Calculated properties

| Formula | Case | Method | Remark | ¹⁷O C_Q [MHz] | Quadrupolar asymmetry |
|---|---|---|---|---|---|
| non-crystalline InGaZnO4 | O atom (bonded to 1 In and 2 Zn; to 2 In and 2 Zn without the defect; 3.97 Å from the defect) at an O vacancy (charge +2; the missing O was bonded to 1 Ga and 3 Zn; nearest metals Zn at 2.1 Å, Zn at 2.1 Å, Ga at 2.1 Å, Zn at 2.3 Å and Ga at 3.1 Å) | DFT (r2SCAN) | such values missed their lab check; a learned potential made the glass | 5.18 | 0.42 |